DFT results

formula & symmetry & case & method & remark & work function [eV] & lab value \\
\hline
Al₂TeSe & - & substitutional Bi on the Te site in a sheet, substituted fraction x = 1/9 & DFT-PBEsol & doubtful & 4.87 & - \\
CoNi₂Cu intermetallic & No. 99 & (110)-oriented surface, 7.1 Å thick film & DFT (LDA) & - & 4.71 & - \\
CoAl6 & - & (100) film, about 9 Å thick ({310} on the underlying cubic axes), with Ru for the outermost Al & revPBE & - & 4.50 & - \\
Co₂PAs & No. 31 & (010)-oriented surface, 10.4 Å thick film & DFT-PBE & - & 4.57 & - \\
HfZrAu₄ intermetallic & No. 12 & (100)-oriented surface, 8.7 Å thick film & DFT-PBE & - & 4.70 & - \\
rock salt LaAs & - & (110)-oriented surface, 15.3 Å thick film & DFT-r2SCAN & - & 3.32 & - \\
RbFeS2 & C2/c & (001) surface, 7.2 Å film & DFT-r2SCAN & doubtful & 4.26 & - \\
HfZr₃Se₄Te₃S & - & two-dimensional (2D) nanosheet & DFT-PBEsol & - & 5.05 & - \\
NiSi2 & Fm-3m & (111) surface, 15.6 Å film & DFT-r2SCAN & - & 4.66 & NiSi2 (Fm-3m): work function = 5.03 eV \\
delta-WN & - & (112̄0)-oriented surface, 8.5 Å thick film & PW91 & - & 4.22 & WN (phase not stated): work function = 5 eV (capacitor top electrode material) \\
NbWS4 & - & P substituting for S (next to 1 Nb and 2 W) in a sheet, 12.5% P & DFT-PBEsol & doubtful & 5.88 & - \\
Bi2Te3 & - & Br substituting for Te (3-fold site) in a sheet, 16.7% Br & DFT-PBEsol & doubtful & 4.21 & - \\
PdNiSi2 & P21/m & (001) surface, 11.8 Å film & DFT-PBEsol & - & 4.54 & - \\
FeCoNi2 & Pmmm & (110) surface, 6.0 Å film & DFT-PBEsol & - & 5.21 & - \\
hafnium carbide HfC & - & (001) thin film, ~12 Å thick, outermost Hf replaced by Ti & DFT-PBEsol & - & 4.92 & - \\
strontium vanadium oxide Sr₂VO₄ & - & (001) thin film, ≈13-Å-thick layer & DFT-r2SCAN & - & 2.02 & - \\